DFT results

1. Li3MnU2Se6 (space group #12): r2SCAN largest magnetic moment from the spin density integrated over an atomic sphere 4.47 Bohr magnetons